DFT results

Within r²SCAN, WO₃ in P2₁/c is found to have a lattice parameter a of 5.284 Å, a b of 5.192 Å, a unit-cell edge length c of 7.742 Å, a ρ of 7.252 g/cm³, a β (conventional cell) of 91.39 deg and a maximum first-shell bond length around oxygen of 1.997 Å. Experimentally, WO3 (triclinic, P-1) has a density of 7.16 g/cm³.
Mg₆ZrS₈ in Fm3̄m was studied in r²SCAN, where its lattice parameter a equals 10.42 Å, its ρ equals 2.898 g/cm³ and its average nearest-neighbor distance ⟨d_NN⟩ equals 2.586 Å.